Compound & Symmetry & Theory & Remark & Mixing energy relative to Mg₂Cd₂S₃Se and Mg₂Zn₂S₃Se in the P4/mmm structure [meV/atom] \\
\hline
Mg2ZnCdS3Se & P4/mmm & r2SCAN meta-GGA & doubtful: the cell and its end members may not have kept one structure & 23.82 \\